First-principles data

When Na(Al) in yttrium aluminum garnet (YAG) (substitutional site 16a, coordination number 6 with O ligands, mean bond length at the site 1.92 Å) is calculated with DFT-HSE06 (remark: a lower state may be missing; a further charge may be stable), the lowest stable charge is -2 e.